Simulation summary

compound	space group	system	functional	remark	substitution energy [eV]
cubic calcium metasilicate perovskite	Pm-3m, No. 221	W substituting for Ca, on 1 of 8 sublattice sites	r²SCAN	doubtful: the run may have ended in a false, metastable or unconverged electronic or spin state	11.64